Interstitial Al in In2SnO5 (space group Pnma) was studied in the study of a defect (r2SCAN, against HSE06's band edges), where its E_f(defect) at E_F = (E_V + E_C)/2 for the most favorable chemical potentials equals -2.57 eV and its formation energy of the interstitial with the Fermi level at midgap, referenced to the pure element equals -6.64 eV.
Within the study of a defect (r2SCAN+rVV10, against HSE06's band edges), interstitial Li in Mg2HgTe3 (space group Cc) is found to have an E_f(defect) at E_F = (E_V + E_C)/2 for the most favorable chemical potentials of 0.40 eV and a formation energy of the interstitial with the Fermi level at midgap, referenced to the pure element of -1.21 eV.
The Na interstitial in magnesium zirconate (MgZrO3) (space group R-3, No. 148) was studied in the study of a defect (r2SCAN, against HSE06's band edges, with one trapped carrier's self-interaction removed), where its E_f(defect) at E_F = (E_V + E_C)/2 for the most favorable chemical potentials equals -0.04 eV and its interstitial incorporation energy of sodium from its elemental phase, with the Fermi level at the centre of the band gap equals -0.14 eV.
Within the study of a defect (r2SCAN, against HSE06's band edges), vanadium incorporated on the Ge sublattice in barium tetragermanate (BaGe4O9) (space group P321, No. 150) is found to have an E_f(defect) at E_F = (E_V + E_C)/2 for the most favorable chemical potentials of 0.02 eV.
Rh incorporated on the Ti sublattice in ilmenite-type magnesium titanate was studied in the study of a defect (r2SCAN, against HSE06's band edges), where its E_f(defect) at E_F = (E_V + E_C)/2 for the most favorable chemical potentials equals 0.60 eV.
Within the study of a defect (r2SCAN+rVV10, against HSE06's band edges), Ga on Si's site in Ag2SiSe3 (space group Cmc21) is found to have an E_f(defect) at E_F = (E_V + E_C)/2 for the most favorable chemical potentials of -0.09 eV.
Within the study of a defect (r2SCAN, against HSE06's band edges), interstitial Cl in Ca3MgO4 (space group Cmmm) is found to have an E_f(defect) at E_F = (E_V + E_C)/2 for the most favorable chemical potentials of 4.47 eV and a formation energy of the interstitial with the Fermi level at midgap, referenced to the pure element of 2.99 eV.
Within the study of a defect (r2SCAN+rVV10, against HSE06's band edges), the O interstitial in In7Te10 (space group R32, No. 155) is found to have an E_f(defect) at E_F = (E_V + E_C)/2 for the most favorable chemical potentials of 1.14 eV and a formation energy of the interstitial with the Fermi level at midgap, referenced to the pure element of -1.61 eV.
The Al interstitial in Pb2SbI (space group R-3m, No. 166) was studied in the study of a defect (r2SCAN+rVV10, against HSE06's band edges), where its E_f(defect) at E_F = (E_V + E_C)/2 for the most favorable chemical potentials equals 2.58 eV and its formation energy of the interstitial with the Fermi level at midgap, referenced to the pure element equals 2.33 eV.
Within the study of a defect (r2SCAN, against HSE06's band edges, with one trapped carrier's self-interaction removed), interstitial K in Mg2GeSiN4 (space group Pmn21) is found to have an E_f(defect) at E_F = (E_V + E_C)/2 for the most favorable chemical potentials of 7.35 eV.
Hg incorporated on the Ga sublattice in Ga2Ag2SeS3 (space group C2, No. 5) was studied in the study of a defect (r2SCAN, against HSE06's band edges), where its E_f(defect) at E_F = (E_V + E_C)/2 for the most favorable chemical potentials equals 0.71 eV and its defect formation energy E_f (most stable site, E_F at mid-gap, growth conditions favoring the defect) equals 0.71 eV.
Within the study of a defect (r2SCAN, against HSE06's band edges), the Pd interstitial in CdBeGe2As4 (space group I-4, No. 82) is found to have an E_f(defect) at E_F = (E_V + E_C)/2 for the most favorable chemical potentials of 1.70 eV and a formation energy of the interstitial with the Fermi level at midgap, referenced to the pure element of 0.96 eV.
Sb incorporated on the Zr sublattice in monoclinic zirconia was studied in the study of a defect (r2SCAN, against HSE06's band edges), where its E_f(defect) at E_F = (E_V + E_C)/2 for the most favorable chemical potentials equals 0.45 eV.
Ta on Te's site in SrTe3O8 (space group P42/m) was studied in the study of a defect (r2SCAN, against HSE06's band edges), where its E_f(defect) at E_F = (E_V + E_C)/2 for the most favorable chemical potentials equals 2.62 eV.
The Ni interstitial in Lu2O4 (space group C2/m, No. 12) was studied in the study of a defect (r2SCAN, against HSE06's band edges), where its E_f(defect) at E_F = (E_V + E_C)/2 for the most favorable chemical potentials equals 1.57 eV and its formation energy of the interstitial with the Fermi level at midgap, referenced to the pure element equals -1.37 eV.
Within the study of a defect (r2SCAN+rVV10, against HSE06's band edges, with one trapped carrier's self-interaction removed), Ag on Mg's site in Mg5Te4Se (space group P3m1) is found to have an E_f(defect) at E_F = (E_V + E_C)/2 for the most favorable chemical potentials of 0.30 eV.